{"formula": "orthorhombic SrMg₂O₃", "sg": "#36", "case": "no spin", "xc": "r²SCAN", "theoretical direct gap E_g^dir [eV]": 4.15}
{"formula": "cubic Zn₂Si₃O₈", "sg": "#212", "xc": "G0W0 with spin-orbit coupling", "theoretical E_gap [eV]": 7.27}
{"formula": "(321)-oriented tetragonal Fe₄Ge surface", "sg": "#87", "xc": "r²SCAN", "E_vac − E_F [eV]": 4.15}
{"formula": "monoclinic Li₃Zn₂SbO₆", "sg": "#12", "xc": "HSE06", "magnetic moment [μ_B/atom]": 0.00}